DFT results

PBE0-1/3 predicts that K4Ag3AuZr2S8 (C2) (+1.6% uniaxial strain along [001]) has a calculated electronic band gap of 3.87 eV.
CHGNet 0.3.0 (machine-learned potential) gives orthorhombic Y₂TaN₃O (Immm, No. 71) (at p = 15 GPa) a volume of 12.7 Å³/atom.
MS-B86bl predicts that Hf5WZn2 (I4/mmm) has a near-Fermi-level density of states (DOS, window half-width ≈ 0.2 eV) of 1.002 states/eV per atom.
DFT-HSE06 predicts that cubic CaTiF₆ (calcium hexafluorotitanate) (Fm-3m, No. 225) ((001)-plane biaxial strain: +1%) has a crystal density of 2.333 g cm⁻³, an average nearest-neighbor distance ⟨dNN⟩ of 1.920 Å, a shortest F nearest-neighbour distance of 1.868 Å, a distance from F to its farthest first-shell neighbor of 1.875 Å and a relative change in the (001) interplanar spacing of -0.153 %.